Simulation summary

Crystal	Case	Theory	Remark	Switching barrier Eb [meV per formula unit]	ΔE(reversed − initial), same dopant site occupancy [meV per formula unit]	Switched charge density along c divided by two (Ps) [μC cm⁻²]
polar Pca2₁ phase of HfO2 with 6.25 cat.% La and 6.25 cat.% Nb	(001) layer under equibiaxial strain of -2%, one Hf28La2Nb2O64 special quasi-random cell, domain-wall-free switching with interchange of spacer and polar sublayers	PBEsol	not checked against measurements	55.8	-2.7	58.1